DFT results

With HSE06@PBE, we obtain for the ordered AlP0.5As0.5 (110) surface (space group #31) (6.8 Å film) a conduction band minimum below the vacuum level of 3.51 eV.

With DFT (LDA), we obtain for the Sn2GeSeTe2 (11-20) surface (space group #156) (4.3 Å film) a conduction band minimum below the vacuum level of 3.89 eV.